Ag2HfSe3 (Imm2); DFT-LDA; mean atomic volume: 25.5 Å³ per atom
Ta2SiP3 (P-4m2), on the lattice of Hf2SiP3; HSE; density of states within about 0.2 eV of the Fermi energy: 0.194 states/eV per atom